Calculated properties

At the r2SCAN level, the monoclinic CoCuAl (100) surface (P2_1/m) (11.5 Å thick film) shows an electronic density of states near the Fermi level (within about 0.2 eV) of 0.458 states/eV per atom, an electron spin polarization in an energy window around EF of -33.43 % and a largest atomic spin magnetic moment of 1.811 μB.